{"formula": "α-SnO", "sg": "P4/nmm, #129", "case": "Mo_Sn, substituted fraction x = 1/16", "xc": "LDA", "density of states within about 0.4 eV of the Fermi level [states/eV per atom]": 0.151, "spin polarisation near the Fermi level [%]": 32.59, "net spin moment of the cell [μB]": 3.255}
{"formula": "ordered InAl0.5Ga0.5Se3", "sg": "P1, #1", "xc": "PBEsol", "bulk modulus [GPa]": 29}
{"formula": "CaCl2", "sg": "P42/mnm, #136", "xc": "HSE06", "calculated band gap [eV]": 6.85, "expt.": "CaCl2 (Pnnm): band gap 10.5 eV (single crystal, XPS and quantum yield)"}
{"formula": "Ga7N2P2As3", "sg": "P1, #1", "case": "N_P[0] (site 1 of 2), pure-element reservoirs, 28-atom supercell", "xc": "PBEsol+D3(BJ)", "remark": "doubtful: it includes the strain energy of another functional's geometry", "formation energy [eV]": 0.01}
{"formula": "Rb2MgHF3", "sg": "Immm", "case": "(100) surface, 6.1 Å film", "xc": "MS0", "ionization energy [eV]": 4.90}
{"formula": "RbCrCl3", "sg": "C2/c, #15", "case": "(100) slab, t_film = 12.0 Å", "xc": "HSEsol", "remark": "not the ground state", "electron affinity [eV]": 2.08}
{"formula": "Ca2Pd2Si", "sg": "Fdd2", "case": "neutral Si vacancy, 30-atom cell, from the pure elements", "xc": "MACE-MPA-0 (machine-learned potential)", "formation energy [eV]": 2.08}
{"formula": "HfTaV2Ge2", "sg": "P4mm, #99", "case": "Vac_Ta[0], 24-atom simulation cell", "xc": "LDA", "density of states within about 0.4 eV of the Fermi level [states/eV per atom]": 0.573}
{"formula": "SiBiTe3", "sg": "P-31m, #162", "case": "two-dimensional (2D) nanosheet, 1 ML", "xc": "HSE06+D3", "cleavage energy [J/m²]": 0.19}
{"formula": "YSc2Al", "sg": "P4mm, #99", "case": "In_Al, substituted fraction x = 1/8", "xc": "r2SCAN", "lattice constant a [Å]": 3.396, "lattice constant c [Å]": 8.514, "mean distance from the doped site to its 12 nearest neighbours [Å]": 3.206, "change in volume per atom [%]": 0.750}
{"formula": "ZrS2", "sg": "P63mc", "case": "Sb substituting for Zr, 1 in 8", "xc": "r2SCAN+D3(BJ)", "remark": "doubtful: the moment doesn't fit the electron count, so bands are partly filled on this k-mesh", "calculated widest gap near the Fermi level [eV]": 0.450, "calculated gap between filled and empty levels [eV]": 0.000, "expt.": "undoped ZrS2 (P-3m1): band gap 1.82 eV"}
{"formula": "Sc2RhGa3", "sg": "P63/mmc, #194", "case": "(10-10) slab, t_film = 13.6 Å", "xc": "r2SCAN+rVV10", "work function [eV]": 3.56}